Computed values

InZnCe [No. 194] (+1.5% biaxial strain in the (11-20) plane) was studied in HSE06 (remark: doubtful: the cells may be in different spin or electronic states, so their differences needn't come from the stated change), where its magnetization M equals 0.5 μ_B/atom.

Within PBEsol, Sr₂SH₂ [No. 139] is found to have an elastic constant C33 of 91.27 GPa, an elastic constant C44 of 14.99 GPa, a median photon energy of the optical transitions of 5.957 eV, a Voigt-Reuss-Hill Poisson ratio ν_VRH of 0.286, a speed of sound (longitudinal, polycrystalline) of 4.568 km/s and a S-wave velocity of the polycrystalline material of 2.501 km/s.

Ga₂Al₅P₆As [No. 160] was studied in HSE06, where its average volume per atom equals 21 Å3/atom.

Cd₃MgS₂Se₂ [No. 42] was studied in HSE06, where its theoretical lowest direct bandgap equals 2.227 eV.

Ga₄AlNP₄ [No. 160] was studied in HSE06, where its average volume per atom equals 18 Å3/atom.

Zn₃HgSe₂Te₂ [No. 25] was studied in r2SCAN, where its Debye temperature (elastic) equals 211.0 K.

Sc6Bi2SbTe3 [C2/m] (-4.5% biaxial strain in the (001) plane, other dimensions held) was studied in HSE06, where its electronic DOS in a window of about ±0.4 eV centered on the Fermi energy equals 0.397 states/eV per atom, its strain energy equals 54.61 meV/atom and its average in-plane stress (tensile positive) equals -8.300 GPa.

Within OFR2, NiCo₃Zr₄Si₄ [No. 6] (+0.75% shear strain between [010] and [001]) is found to have an electronic DOS in a window of about ±0.4 eV centered on the Fermi energy of 0.686 states/eV per atom.

Pt2CoPdNi4Si4 [Pmm2] was studied in r2SCAN, where its average volume per atom equals 12 Å3/atom.

Within LDA, Ge₂HfSiO₈ [No. 47] (remark: doubtful: it includes the strain energy of another functional's geometry) is found to have an E_form of -2.7 eV atom⁻¹.

Within MACE-MPA-0 (machine-learned potential), Pd₃Fe [No. 139] is found to have a wavenumber of the lowest-lying optical phonon at the Brillouin zone centre (negative if imaginary) of 130.2 cm⁻¹.

Ag₂BaGeSSe₃ [No. 1] was studied in BEEF-vdW, where its average electron effective mass equals 0.21 mₑ.